First-principles data

Within r²SCAN, MnCuAu4 (P4/mmm) is found to have an occupation n_3d per Mn atom of 5.5, a DOS-weighted average of E − E_F over occupied Mn 3d states of -3.39 eV, an occupation n_3d per Cu atom of 9.8, a DOS-weighted average of E − E_F over occupied Cu 3d states of -2.40 eV, an occupation n_5d per Au atom of 9.7 and a DOS-weighted average of E − E_F over occupied Au 5d states of -4.64 eV.